Calculated properties

SrAlGeH [P3m1, No. 156], +2% (10-10) biaxial strain by LDA → hole conductivity effective mass (directional harmonic mean) 0.758 m_0, ΔE vs. the undeformed cell 4.611 meV/atom, mean in-plane stress σ$_{∥}$ (positive = tensile) 2.078 GPa